Simulation summary

the gas-phase protolysis MoH2(EtCp)2 + HI → MoH2(EtCp)I + EtCpH, EtCpH: 1-ethylcyclopentadiene
functional: ωB97X-D3(BJ)
distance between the newly bonded Mo and I atoms in the first product: 2.58 Å
Mayer bond order between the newly bonded Mo and I atoms in the first product: 1.05
q_Hirshfeld(Mo) in product 1: 0.35 e
length of the new hydrogen–carbon bond in the second reaction product: 1.11 Å
Mayer bond order between the newly bonded H and C atoms in the second product: 0.92

activated complex in the gas-phase protolytic reaction MoI4 + (CH3)3CNH2 → Mo((CH3)3CNH)I3 + HI, on the triplet surface
functional: ωB97X-D3(BJ)
r_Mo–I (breaking bond): 4.08 Å
Mo-I Mayer bond order (breaking bond): 0.10
r_H–N (breaking bond): 1.37 Å
H-N Mayer bond order (breaking bond): 0.28
length of the developing molybdenum–nitrogen bond: 1.98 Å
Mayer bond order of the incipient Mo···N bond: 0.88